First-principles data

RuCuAl₁₂ in Amm2, orthorhombic, at a pressure of 10 GPa; PBE; V/N: 14.6 Å3/atom